Computed values

According to rev-vdW-DF2//r2SCAN+rVV10, the reaction O-[C3H9Si]* + Y(MeCp)3 → O-Y(MeCp)2* + [C3H9Si]MeCp (Y(MeCp)3 = tris(methylcyclopentadienyl)yttrium) at a full inhibitor layer of (dimethylamino)trimethylsilane (bound by SiMe3(NMe2) + H* → SiC3H9* + C2H7N; 2.8 per nm²) on amorphous SiO$_{2}$ surface bearing 4.1 OH groups per nm² (1.45 nm² cell) (remark: not checked against measurements; a spectator ligand has slipped on or left its metal; one patch of a glass that a learned potential made; the slab has a lower form) has an energy of the adsorbed products relative to the separated reactants of 2.44 eV. According to r2SCAN+rVV10, the reaction O-[C2H6ClSi]* + HfCl4 → O-HfCl3* + [C2H6ClSi]Cl at a full inhibitor layer of dichlorodimethylsilane (bound by SiMe2Cl2 + H* → SiC2H6Cl* + HCl; 3.3 per nm²), less one molecule per cell, on amorphous HfO$_{2}$ surface bearing 6.7 OH groups per nm² (1.19 nm² cell) (remark: not checked against measurements; one patch of a glass that a learned potential made; other bonds change too) has an energy of the adsorbed products relative to the separated reactants of -0.15 eV and a reaction energy between isolated reactants and isolated products of -0.36 eV. According to optB88-vdW//r2SCAN+rVV10, the reaction MoH2(C5H5)* + H2 → MoH3* + CpH on amorphous Al2O3 with 7.2 OH per nm², carrying the product of O-H* + MoCp2H2 → O-MoH2(C5H5)* + CpH (1.11 nm² cell) (remark: not checked against measurements; one patch of a glass that a learned potential made; the slab has a lower form) has an energy of the adsorbed products relative to the separated reactants of 0.53 eV, a reaction energy between isolated reactants and isolated products of 3.17 eV, an E(separated products) − E(separated reactants), with the surface annealed of 2.89 eV and an energy cost of desorbing the volatile by-product of 2.64 eV. According to r2SCAN+rVV10, the reaction C3H7O* → C3H7* + O* at a full inhibitor layer of isopropanol (bound by iPrOH → C3H7O* + ½ H2; 4.0 per nm²) on clean W(110) (1.48 nm² cell) (remark: this method missed its lab check on layers' densities and losses; the products may lie far above their lowest places) has an E$_{rxn}$, adsorbed final state of -0.84 eV. At the optB88-vdW//r2SCAN+rVV10 level, the reaction C2H2N3* + H2 → triazole + H* at a full inhibitor layer of 1,2,4-triazole (bound by triazole → C2H2N3* + ½ H2; 5.6 per nm²) on bare TiN(100) (1.78 nm² cell) (remark: r2SCAN+rVV10 missed its lab check on layers' densities and losses) shows an energy of the adsorbed products relative to the separated reactants of 0.80 eV, a reaction energy between isolated reactants and isolated products of 2.01 eV and an energy cost of desorbing the volatile by-product of 1.21 eV. At the r2SCAN+rVV10 level, the reaction [C5H7O2]* + CoCp(CO)2 → [C5H7O2]Co(C5H5)(CO)* + CO (CoCp(CO)2 = dicarbonyl(cyclopentadienyl)cobalt) at a full inhibitor layer of acetylacetone (enol) (bound by Hacac → C5H7O2* + ½ H2; 2.7 per nm²) on clean Co(0001) (1.47 nm² cell) (remark: not checked against measurements) shows an energy of the adsorbed products relative to the separated reactants of 1.68 eV and a reaction energy between isolated reactants and isolated products of 1.78 eV. According to HSE06-D3(BJ)//r2SCAN+rVV10, the reaction MoCl5 → MoCl4* + Cl* at a full inhibitor layer of pyridine (bound by pyridine → C5H4N* + H*; 2.0 per nm²), less one molecule per cell, on amorphous MoO$_{3}$ with an OH density of 4.1 nm⁻², as a model of native Mo oxide (1.46 nm² cell) (remark: not checked against measurements; in the adsorbed product the ligand only bridges to the surface; one patch of a glass that a learned potential made) has an energy of the adsorbed products relative to the separated reactants of -1.61 eV. According to rev-vdW-DF2//r2SCAN+rVV10, the reaction MoCl5 → MoCl4* + Cl* at a full inhibitor layer of aniline (bound by aniline → C6H6N* + ½ H2; 4.0 per nm²) on O-precovered Ru(0001) (θ = 0.25 ML, hcp hollows, 2×2 structure) (1.76 nm² cell) (remark: not checked against measurements) has an energy of the adsorbed products relative to the separated reactants of -0.78 eV.